Calculated properties

According to MS-PBEl, a neutral hydrogen interstitial in Y3Pd2 (space group R-3, #148) (30-atom supercell) has a mean density of states in a window of roughly ±0.4 eV centred on E_F of 0.920 states/eV per atom.
According to HSE, cobalt incorporated on the iron sublattice in FePd3 (space group P6_3/mmc, #194) (1 of 6 replaced) has a mean density of states in a window of roughly ±0.4 eV centred on E_F of 0.435 states/eV per atom, a spin polarization ratio near the Fermi energy of -47.10 %, a net spin magnetization integrated over the cell of 24.43 Bohr magnetons and a maximum local spin moment of 3.812 Bohr magnetons.
At the HSEsol level, a neutral Ar interstitial in ScZr4Se8 (space group R-3m) (26-atom cell) shows a mean density of states in a window of roughly ±0.4 eV centred on E_F of 0.330 states/eV per atom.
According to HSE, Ni6GaAl5 (space group Cmmm, #65) has a mean density of states in a window of roughly ±0.4 eV centred on E_F of 0.319 states/eV per atom.
At the N12 level, chlorine incorporated on the oxygen sublattice (6-fold site) in Ca10Bi4O3 (space group I4/mmm, #139) (1 of 6 replaced) shows a mean density of states in a window of roughly ±0.4 eV centred on E_F of 0.497 states/eV per atom.
According to HSE, a neutral oxygen vacancy (2-fold site) in SrTa2Nb2O6 (space group P4/mmm, #123) (33-atom supercell) has a mean density of states in a window of roughly ±0.4 eV centred on E_F of 0.171 states/eV per atom.
According to rVV10, a neutral fluorine interstitial in NbMoSeTe3 (space group P3m1, #156) (24-atom supercell) has a mean density of states in a window of roughly ±0.4 eV centred on E_F of 0.509 states/eV per atom, a spin polarization ratio near the Fermi energy of -8.70 %, a net spin magnetization integrated over the cell of 1.683 Bohr magnetons and a maximum local spin moment of 0.259 Bohr magnetons.
According to r²SCAN+SOC, cadmium incorporated on the zinc sublattice in AgZnGa (space group I4mm, #107) (1 of 9 replaced) has a mean density of states in a window of roughly ±0.4 eV centred on E_F of 0.235 states/eV per atom.